Formula; Space group; System; Theory; Displacement of Au from the lattice site [Å]
ZnInGaO4 (indium gallium zinc oxide); R3m, No. 160; substitutional Au impurity at the In site (AuIn), ordered structure, +2 charge state; r²SCAN; 0.03